DFT results

According to r2SCAN, Ga on As's site next to Mg on Ga's site in zinc-blende GaAs (F-43m) (charge +3) has a Bader charge of As (mean over 3 atoms 4.8 Å from the defect's centre) of -0.64 e.